First-principles data

When a (11-20)-oriented GaCr2C surface (space group R-3m, No. 166) (8.5 Å thick) is calculated with HSE, the total magnetic moment per atom is 1.19 μB/atom. When the (110) surface of IrRhZnAl (space group F-43m) (8.4 Å film) is calculated with OFR2 (remark: doubtful), the density of states N(E) averaged over approximately E_F ± 0.2 eV is 0.532 states/eV per atom. We ran HSE on a (101)-oriented Hf4SiP surface (space group P4/mcc, No. 124) (4.0 Å thick) and found that its work function is 3.52 eV. When an ultrathin sheet of HfTl2Se3 (space group P2_1/m, No. 11) (1-layer-thick film) is calculated with rVV10, the theoretical minimum direct band gap is 0.898 eV. When ε-TaN (space group P-62m, No. 189) is calculated with TM, the density of states N(E) averaged over approximately E_F ± 0.4 eV is 0.107 states/eV per atom. We ran GGA-PBEsol on PtCoO2 (space group R-3m) (remark: doubtful: two programs disagree under PBEsol) and found that its density of states N(E) averaged over approximately E_F ± 0.4 eV is 0.270 states/eV per atom. When a (010)-oriented Ba2GeO2Te2 surface (space group P2_1/m, No. 11) (6.4 Å thick) is calculated with GGA-PBEsol, the mean nearest-neighbour distance is 2.217 angstrom, the slab thickness between the outermost nuclei is 5.157 angstrom and the minimum distance between any two atoms is 1.767 angstrom. We ran vdW-DF2 on a (101)-oriented Au2Ti surface (space group I4/mmm, No. 139) (15.8 Å thick) and found that its work function is 4.75 eV. We ran r²SCAN on a (100)-oriented AlNiTi2 surface (space group I4/mmm, No. 139) (10.3 Å thick) and found that its E_surf is 1.92 J m⁻². When a (010)-oriented AuV surface (space group P2_1/m, No. 11) (5.5 Å thick) is calculated with r2SCAN+SOC, the theoretical band-gap energy is 0.00 eV. We ran r2SCAN+D3(BJ) on a neutral Bi vacancy defect in BiPtCa4O (space group I4mm, No. 107) (35-atom host supercell, chemical potentials taken from the elemental phases) (remark: doubtful: it includes the strain energy of another functional's geometry) and found that its defect formation energy is 3.36 eV. We ran MACE-MPA-0 (machine-learned potential) on AlMnCr (space group I4mm, No. 107) (remark: without LO-TO splitting) and found that its highest phonon wavenumber at q = 0 (without LO–TO splitting) is 320 1/cm.